DFT results

* Sc2YAlN4 (Cm): DFT-PBEsol average of the 6 shortest interatomic distances from the Y site 2.339 Å
* LaTlInYSe4 (P2/m): DFT-r2SCAN average of the 6 shortest interatomic distances from the Y site 2.898 Å